Calculated properties

crystal, space group, system, method, remark, result, experiment
Sc4Sb3Te, Cmmm, -, r2SCAN+rVV10, -, atomic volume 25 Å³/atom, -
RuVO4, Cmmm, -, r2SCAN, -, D_calc 5.90 g/cm3; signed distance to the hull of all other phases (positive above) 35 meV per atom; cohesive energy (E_coh) 5.60 eV atom⁻¹; total density of states (TDOS) at EF 0.45 per eV per atom, -
AlSbSiB3N3Te, P3, -, r2SCAN+rVV10, -, D_calc 3.33 g/cm3; signed distance to the hull of all other phases (positive above) 85 meV per atom; cohesive energy (E_coh) 5.58 eV atom⁻¹, -
cubic intermetallic TaRe2Mn, "Fm-3m, cubic", -, r2SCAN, -, bulk modulus 251 GPa, -
AgInS2, P-4m2, temperature: 300, r2SCAN+rVV10, -, "c-axis phonon thermal conductivity κph at room temperature (Boltzmann transport equation, r²SCAN meta-GGA) 0.64 W m-1 K-1", -
tetragonal KHfSb (potassium hafnium antimonide), "P4/nmm, tetragonal", start: r²SCAN, G0W0@r2SCAN, -, G0W0 quasiparticle lifetime of electrons 2 eV above the Fermi level 3.8 fs; electron IMFP at 2 eV (G0W0) 0.9 nm; inelastic lifetime τ of 2 eV holes in the G0W0 approximation 6.3 fs; inelastic mean free path (IMFP) of 2 eV holes from G₀W₀ 1.4 nm; electron IMFP at 5 eV (G0W0) 0.5 nm, -
AlTaO4, I41md, -, HSE06, -, "calculated smallest direct band-gap energy Eg,dir 4.35 eV; D_calc 7.32 g/cm3; signed distance to the hull of all other phases (positive above) 52 meV per atom", "AlTaO4 (alumotantite, Pbcn): density = 7.47 g/cm³"
monoclinic BiSbTe3, "P21/m, monoclinic", temperature: 300, Boltzmann equation in r2SCAN+rVV10, -, "direction-averaged lattice contribution to the thermal conductivity at room temperature from Boltzmann transport theory at the r2SCAN level 1.33 W m-1 K-1; lattice thermal conductivity along the least conductive direction at room temperature (BTE, r2SCAN) 0.52 W m-1 K-1; κL anisotropy (max/min) at room temperature from the r²SCAN phonon BTE 3.55; mean phonon Γ/ω at room temperature (r2SCAN BTE) 2.73 %; fractional contribution of intermode tunnelling to κph at room temperature from the phonon Boltzmann equation in r2SCAN 9.45 %", "BiSbTe3 (R-3m): thermal conductivity = 1 W/(m K) (lattice part, p-type)"
triclinic Rb3K3BaHfNb6O21, "P1, triclinic", -, r2SCAN, -, formation energy per atom -2.9 eV atom⁻¹, -
rutile TiO2, "P42/mnm, tetragonal", "gap: HSE06, wavelength: 232, period: 94, width: 28, height: 140", "Meep, on r2SCAN+U with the gap of HSE06", -, polarization extinction ratio (PER) of the wire grid at 232 nm 48.3 dB; transmission of the wire grid at 232 nm 42 %, -
tetragonal ordered Cd0.5Zn0.5I2, "I41cd, tetragonal", (1 1 0) slab, r2SCAN, perhaps lowered by a distortion, surface energy per unit area 0.1 J/m², -
YSbO3, Pnma, -, HSE06, -, calculated band-gap energy 3.4 eV, -
rocksalt ThSe, -, -, PBEsol, -, D_calc 10.20 g/cm3; signed distance to the hull of all other phases (positive above) -92 meV per atom; total density of states (TDOS) at EF 0.74 per eV per atom, "density = 10.18 g/cm³ (NaCl type, X-ray density, X-ray diffraction)"
orthorhombic NiB4O7, "Ama2, orthorhombic", -, r2SCAN+U, -, net magnetization 0.0 μB per atom, -
orthorhombic ordered Ba0.5Sr0.5VO3, "Cmc21, orthorhombic", -, r2SCAN+U, -, atomic volume 13 Å³/atom, -
MnAl2GeO6, R3, -, r2SCAN+U, -, formation energy per atom -2.6 eV atom⁻¹, -
rhombohedral Ge2Te3, "R-3m, rhombohedral", -, PBEsol, -, bulk modulus 52 GPa, -
LaBiAl2O6, R3, -, r2SCANh, -, formation energy per atom -2.9 eV atom⁻¹, -
orthorhombic Ti2V3O10 (titanium vanadium oxide), "Pmn21, orthorhombic", -, HSEsol, -, formation energy per atom -2.9 eV atom⁻¹, -
rhombohedral TlBiTe2 (thallium bismuth telluride), "R3m, rhombohedral", temperature: 300, r2SCAN+rVV10, -, "c-axis phonon thermal conductivity κph at room temperature (Boltzmann transport equation, r²SCAN meta-GGA) 0.65 W m-1 K-1", -
Zr5N4, I4/m, -, r2SCAN, -, formation energy per atom -1.8 eV atom⁻¹, -
GaVO4, P-1, -, r2SCAN, without LO-TO splitting, highest-frequency Γ mode without LO–TO splitting 853 cm^-1, -
alpha-AlF3, R-3c, -, DD-r2SCANH, -, calculated band-gap energy 15.0 eV, band gap = 11.0 eV (approximate value)
KTaO3, Pm-3m, -, G0W0@r2SCAN (with r2SCAN's spin-orbit coupling added), -, "calculated direct bandgap Eg,dir (G0W0 with SOC) 4.41 eV; calculated direct QP gap minus fundamental QP gap (G_0W_0, SOC included) 0.65 eV", -